Calculated properties

Rh2ZnSi [P4/mmm], on the lattice of Rh2ZnAl / PBEsol / phonon resistivity ρ_ph perpendicular to c at T = 300 K 15.37 μΩ-cm / phonon-limited resistivity along the c axis at 300 K 20.17 μΩ-cm / electron-phonon coupling constant λ 0.370 / electron mean free path λ (300 K) 12.61 nm